Computed values

[PET-OMat-S+D3(BJ) (machine-learned potential)] MgZn3O4 (I-42m, no. 121), (100) in-plane biaxial strain of +3%: strain energy per atom = 6.765 meV per atom, mean biaxial stress (tension positive) = 2.890 GPa
[DFT-r2SCAN] Si3Ge3N8 (Pm, no. 6), (001) in-plane biaxial strain of -2.25%: strain energy per atom = 16.00 meV per atom, mean biaxial stress (tension positive) = -10.29 GPa
[PET-OMat-S (machine-learned potential)] Li2MgMnPd4 (R-3m, no. 166), (0001) in-plane biaxial strain of -3.6%: strain energy per atom = 22.94 meV per atom, mean biaxial stress (tension positive) = -7.266 GPa
[DFT-PBEsol] W2Mo2S5Se3, 2D sheet, +2.4% in-plane uniaxial strain perpendicular to the shortest lattice vector: strain energy per atom = 6.406 meV per atom, uniaxial stress (tension positive) = 2.940 N/m
[PET-OMAD-S+D3(BJ) (machine-learned potential)] Mg2ZnO3 (P-3m1), +2.4% biaxial strain in the (0001) plane: strain energy per atom = 12.74 meV per atom, mean biaxial stress (tension positive) = 8.693 GPa
[SevenNet-0+D3(BJ) (machine-learned potential)] alpha-Cs3Sb2Cl9 (P321, no. 150), (11-20) in-plane biaxial strain of -2.25%: strain energy per atom = 1.700 meV per atom, mean biaxial stress (tension positive) = -0.351 GPa
[GFN1-xTB (tight binding)] In6PAs4Sb (P3m1, no. 156), uniaxial strain ε = -1.2% along [0001]: strain energy per atom = 0.775 meV per atom, uniaxial stress σ (positive in tension) = -0.682 GPa
[PET-MAD-S 1.6 (machine-learned potential)] MgZnO2 (Cm, no. 8), under +3% shear between [100] and [010]: strain energy per atom = 1.591 meV per atom, shear stress = 1.395 GPa
[DFT-PBEsol] CsKPtF6 (F-43m, no. 216), under uniaxial strain of +3% in the [111] direction, other dimensions fixed: strain energy per atom = -0.195 meV per atom, uniaxial stress σ (positive in tension) = 0.329 GPa
[PET-OMat-S (machine-learned potential)] RuCo2NiSi8 (R3m), -2% biaxial strain in the (10-10) plane: strain energy per atom = 6.416 meV per atom, mean biaxial stress (tension positive) = -3.842 GPa
[PET-OMat-S (machine-learned potential)] Ti3HfCP3 (R3m, no. 160), under uniaxial strain of -4.5% in the [0001] direction, other dimensions fixed: strain energy per atom = 23.57 meV per atom, uniaxial stress σ (positive in tension) = -11.54 GPa
[MACE-MPA-0 (machine-learned potential)] ScN (Fm-3m, no. 225), uniaxial strain ε = -2% along [111]: strain energy per atom = 5.898 meV per atom, uniaxial stress σ (positive in tension) = -8.189 GPa
[rVV10] hcp Al (P63/mmc, no. 194), (0001) in-plane biaxial strain of -1% (remark: doubtful): strain energy per atom = 0.793 meV per atom
[MACE-MPA-0 (machine-learned potential)] YMnBi2 (I4/mmm, no. 139), ε_biax = +4.5% in the (100) plane, all other strains zero: strain energy per atom = 35.58 meV per atom, mean biaxial stress (tension positive) = 4.349 GPa
[DFT-PBE] Na2IrO3 (C2/m, no. 12), ε_biax = -4.5% in the (001) plane, all other strains zero (remark: doubtful): strain energy per atom = 38.44 meV per atom
[PET-OMat-S (machine-learned potential)] La8Te (P-62m), +1.5% biaxial strain in the (11-20) plane: strain energy per atom = 2.293 meV per atom, mean biaxial stress (tension positive) = 0.659 GPa